PBEsol run on Al2Fe5Si [Fmmm] finished: formation energy from the elements = -0.4 eV/atom